{"compound": "GaInO3", "space_group": "P6_3/mmc", "method": "vdW-DF2", "theoretical minimum direct band gap [eV]": 0.829, "measured": "GaInO3 (β-Ga2O3 type, C2/m): band gap = 3.3 eV (approximate)"}
{"compound": "ZrHfMgSrO6", "space_group": "Pmm2", "system": "at a pressure of 4 GPa", "method": "PBEsol", "theoretical minimum direct band gap [eV]": 3.179}
{"compound": "In3Au2Pd", "space_group": "R3m", "system": "at a pressure of 4 GPa", "method": "PBE", "volume [A^3/atom]": 21.9}
{"compound": "Al2NiCo", "space_group": "Cmmm", "system": "biaxial ε∥ = -0.5%, (001) plane", "method": "PBE", "volume [A^3/atom]": 11.8}